Computed values

According to r2SCAN, Mn7BiO12 (space group Im-3) has a net magnetization of 1.40 μB/atom. At the r2SCAN level, BaScO3 (space group Pm-3m) shows a net magnetization of 0.20 μB/atom. According to r2SCAN+rVV10, Sr3TeO6 (space group P21/c) has a net magnetization of 0.00 μB/atom. At the HSE06+D3 level, scheelite-type WSrO4 shows a net magnetization of 0.00 μB/atom. At the r2SCAN level, Al2Ga3Ti3 (space group Pmmm) shows a net magnetization of 0.00 μB/atom. According to r2SCAN, HfSe2S (space group P21/m) has a net magnetization of 0.00 μB/atom. According to r2SCAN, GaO (space group Imm2) has a net magnetization of 0.00 μB/atom. At the r2SCAN+rVV10 level, AuCuNa (space group Imma) shows a net magnetization of 0.00 μB/atom. At the r2SCAN+U+rVV10 level, SnMn5Cl12 (space group C2/m) (remark: the magnetic order is undecided) shows a net magnetization of 0.28 μB/atom. At the r2SCANh level, TaBi3La12O28 (space group C2/m) shows a net magnetization of 0.00 μB/atom. At the r2SCAN level, Al5Co6Ge (space group Cmmm) shows a net magnetization of 0.00 μB/atom. According to r2SCAN+rVV10, Bi3Rb2 (space group Immm) has a net magnetization of 0.00 μB/atom. According to r2SCAN, ZrMn3Pd12 (space group P4/mmm) (remark: the magnetic order is undecided) has a net magnetization of 0.00 μB/atom. At the r2SCANh level, ordered Zn2Hf0.125Ti0.875O4 (space group C2) shows a net magnetization of 0.00 μB/atom. At the r2SCAN level, Ti4MoCo (space group P3m1) shows a net magnetization of 0.35 μB/atom. According to optB86b-vdW, BiAgRb2Cl6 (space group Fm-3m) has a net magnetization of 0.00 μB/atom. At the r2SCAN level, Pt4CeCa3 (space group Pm) shows a net magnetization of 0.00 μB/atom. According to r2SCAN, Y2Ti3O9 (space group Pnma) has a net magnetization of 0.00 μB/atom. According to r2SCAN+rVV10, DySbTe2Se (space group R3m) (remark: 4f moments left out) has a net magnetization of 0.00 μB/atom. At the r2SCAN level, NdPdSn (space group Pnma) (remark: 4f moments left out) shows a net magnetization of 0.00 μB/atom. At the r2SCAN+rVV10 level, Sr3MgTe4 (space group P4/mmm) shows a net magnetization of 0.00 μB/atom. According to r2SCANh, WSn7Ag16Te8S16 (space group Fmm2) has a net magnetization of 0.00 μB/atom. According to r2SCAN+rVV10, SnHfO3 (space group Amm2) has a net magnetization of 0.00 μB/atom. According to LDA, TaHf5C4 (space group C2/m) has a net magnetization of 0.00 μB/atom. According to r2SCAN+rVV10, Cu2Rh (space group P-3m1) (remark: the magnetic order is undecided) has a net magnetization of 0.00 μB/atom. At the r2SCAN level, Ca2Ba3Si2N6 (space group C2/c) shows a net magnetization of 0.00 μB/atom. According to r2SCAN+rVV10, ordered Ba0.25Sr0.75TiO3 (space group P4/mmm) has a net magnetization of 0.00 μB/atom. According to r2SCAN, Lu2W3O12 (space group Pbcn) has a net magnetization of 0.00 μB/atom. According to r2SCAN+rVV10, Au3Ag8 (space group C2/m) has a net magnetization of 0.00 μB/atom. According to PBEsol, NiAs-type TiSb (space group P63/mmc) has a net magnetization of 0.00 μB/atom. According to r2SCAN, ScH (space group Fm-3m) has a net magnetization of 0.12 μB/atom. At the r2SCAN level, ThNi2Al3 (space group P6/mmm) shows a net magnetization of 0.00 μB/atom.